Computed values

At the CAM-B3LYP level, Na6O2ClBr [Cmmm] shows a calculated Eg^dir of 6.479 eV.